DFT results

When Sb substituting for Sn in cubic BaSnO3 in Pm-3m (1 in 8) is calculated with PBE, the unit-cell edge length a is 4.195 Å, the mean dopant–neighbour distance over the 6 closest atoms is 2.045 Å and the volumetric strain based on volume per atom is 1.145 %.

We ran PBE on nickel sesquioxide (Ni2O3) in R-3c, No. 167 and found that its unit-cell edge length a is 4.884 Å, its unit-cell parameter c is 13.28 Å, its D_calc is 6.007 g/cc, its average nearest-neighbor distance ⟨d_NN⟩ is 1.930 Å and its mean nearest-neighbour (NN) distance of nickel for a coordination number of 6 is 1.954 Å. As measured, Ni2O3 (phase not stated) has a density of 4.83 g/cm³.

When Ta substituting for W in K2WO4 in P-1 (1 in 4) is calculated with r2SCAN, the unit-cell edge length a is 6.181 Å, the b lattice parameter is 6.874 Å, the unit-cell parameter c is 7.581 Å, the mean dopant–neighbour distance over the 4 closest atoms is 1.863 Å and the volumetric strain based on volume per atom is 1.078 %.

When MoS2Te2W in Cm, No. 8 is calculated with r2SCAN+D3(BJ), the unit-cell edge length a is 14.03 Å, the b lattice parameter is 3.342 Å and the unit-cell parameter c is 5.782 Å.